Simulation summary

Formula & Symmetry & System & Theory & Result \\
\hline
Mg2ZnHgSSe3 & Pm & - & DFT-r2SCAN & electron effective mass 0.14 m_e \\
Pt2PdCo3 & P3m1 & - & DFT-HSE06 & volume 14 Å³/atom \\
C6Br6 & No. 14 & +1.5% isotropic strain within the (100) plane & HSE06+D3 & electron effective mass 0.60 m_e \\
CdMg2CaTe3Se & No. 42 & - & DFT-r2SCAN & volume 27 Å³/atom \\
gahnite (zinc aluminate) & - & ε_[110] = +1%, uniaxial & LAK & calculated band gap 4.9 eV \\
YBrClI & No. 2 & - & DFT-PBEsol & bulk modulus 13 GPa \\
YGa5AlN7 & R3m & - & DFT-HSE06 & calculated smallest direct gap 1.969 eV \\
Ge2SeTe & No. 11 & +1.12% shear, axes [100] and [010] & rev-vdW-DF2 & calculated band gap 0.1 eV \\
Zn4Co2Y3 & No. 174 & - & AM05 & density of states within about 0.2 eV of the Fermi level 0.793 states/eV per atom \\
GeBi2Sb2S7 & No. 164 & - & r2SCAN+rVV10 & hole mass (harmonic mean over directions) 0.677 m_e \\
Bi2Ba3O7 & No. 139 & - & DFT-PBEsol & formation energy -2.1 eV/atom \\
Cd5Mg2STe6 & No. 8 & ε_[010] = +2%, uniaxial & DFT-r2SCAN & hole mass (harmonic mean over directions) 0.487 m_e; energy relative to the unstrained cell 1.528 meV/atom; uniaxial stress, positive in tension 0.779 GPa \\